r²SCAN gives AlAuTe2 (space group I-42d) (on the lattice of AuGaTe2) a calculated lowest direct bandgap of 0.722 eV.
MACE-MPA-0 (machine-learned potential) predicts that NiTaSi (space group F-43m) (at 5 GPa) has a lowest zone-center optical phonon frequency (negative if imaginary) of 203.9 cm⁻¹.
optB86b-vdW+U predicts that Sr3Ca2ZnN3Cl3 (space group Cm) has a calculated bandgap of 2.12 eV.
rVV10 gives HfTiS4 (space group C2/c) a lowest zone-center optical phonon frequency (negative if imaginary) of 47.45 cm⁻¹.
HSE12 predicts that BiMgSbF12 (space group P1) has a calculated lowest direct bandgap of 5.584 eV.
PET-MAD-S 1.6 (machine-learned potential) gives SrRbH2F (space group P4/mmm) (remark: without LO-TO splitting) a top zone-centre optical mode of 1131 cm⁻¹.
PBEsol gives AgAcOTe (space group P4/nmm) a hole effective mass (harmonic mean over directions) of 0.311 m0, a G_H of 31.14 GPa, a Hill Young's modulus E_H of 80.75 GPa, a C11 of 131.2 GPa and a C12 of 46.52 GPa.
PBEsol gives PtPd3Sr4As4 (space group C2) a bulk elastic modulus of 79 GPa.
r²SCAN predicts that MoAgNi2 (space group Pmm2) has a density of states within about 0.2 eV of the Fermi energy of 1.041 states/eV per atom, a mean carrier speed at the Fermi energy of 2.617 10⁵ m/s, a Drude plasma energy ħω_p averaged over directions of 4.449 eV and a ρ × λ (directional average) of 8.483 10⁻¹⁶ Ω m².
HSE06 predicts that PtRu3Gd2 (space group R-3m) has a lowest zone-center optical phonon frequency (negative if imaginary) of 92.14 cm⁻¹.
r²SCAN gives Sn2PbSrO6 (space group R3) (-1.6% uniaxial strain along [0001]) a calculated bandgap of 2.90 eV.
MS2 predicts that YCo2Si2 (space group I4/mmm) has a density of states within about 0.2 eV of the Fermi energy of 0.333 states/eV per atom.
SevenNet-0 (machine-learned potential) predicts that Rh2Nb (space group Cmcm) (on the lattice of WRh2) (remark: without LO-TO splitting) has a top zone-centre optical mode of 216 cm⁻¹.
HSE06 predicts that Ni4PdSc (space group F-43m) (-3% uniaxial strain along [110]) has a density of states within about 0.2 eV of the Fermi energy of 0.736 states/eV per atom, a total energy per atom referenced to zero strain of 7.356 meV/atom and a longitudinal stress in uniaxial tension (+) or compression (−) of -6.688 GPa.
r2SCAN+rVV10 gives GaIr2Mg (space group P4/mmm) (+0.75% biaxial strain in the (100) plane) a density of states within about 0.2 eV of the Fermi energy of 0.252 states/eV per atom, a mean carrier speed at the Fermi energy of 9.521 10⁵ m/s, a total energy per atom referenced to zero strain of 1.869 meV/atom and a mean in-plane normal stress in the tension-positive convention of 2.901 GPa.
HSE12 predicts that MoPt2-type Pt2W has a density of states within about 0.2 eV of the Fermi energy of 0.388 states/eV per atom and a mean carrier speed at the Fermi energy of 7.467 10⁵ m/s.